DFT results

crystal & symmetry & system & theory & result & experiment \\
\hline
BeCu$_{2}$SiTe$_{4}$ & P-42m & - & r2SCAN & mass per unit volume 5.58 g cm⁻³; cohesive energy 3.35 eV per atom; density of states at the Fermi energy 0.044 per eV per atom & - \\
LiOH·H$_{2}$O & Pmn2$_{1}$ & - & optB86b-vdW & mass per unit volume 1.59 g cm⁻³; formation energy ΔE$_{cp}$ relative to the most competing phases 43 meV per atom & LiOH(H2O) (C2/m): density = 1.51 g/cm³ (293 K) \\
Cr$_{2}$LiO$_{4}$ & Imma & - & r2SCAN & mass per unit volume 4.33 g cm⁻³; formation energy ΔE$_{cp}$ relative to the most competing phases 96 meV per atom; cohesive energy 5.09 eV per atom & - \\
CrPtLiO$_{4}$ & Imma & - & PBEsol & mass per unit volume 7.10 g cm⁻³ & - \\
Pt$_{2}$IrSc & P4/mmm & - & r2SCAN & mass per unit volume 16.86 g cm⁻³; formation energy ΔE$_{cp}$ relative to the most competing phases 32 meV per atom; cohesive energy 6.56 eV per atom; density of states at the Fermi energy 0.65 per eV per atom & - \\
GaCsSe$_{3}$ & P2$_{1}$/c & NSP calculation & r²SCAN+rVV10 & mass per unit volume 4.60 g cm⁻³; cohesive energy 3.32 eV per atom & - \\
Na2Mn(SO4)F2 & P-1 & - & r2SCAN & mass per unit volume 3.02 g cm⁻³; formation energy ΔE$_{cp}$ relative to the most competing phases 15 meV per atom; cohesive energy 4.38 eV per atom & - \\
Re$_{5}$MoHf$_{3}$ & P-3m1 & - & r2SCAN & mass per unit volume 16.73 g cm⁻³; formation energy ΔE$_{cp}$ relative to the most competing phases 31 meV per atom; cohesive energy 7.30 eV per atom; density of states at the Fermi energy 0.96 per eV per atom & - \\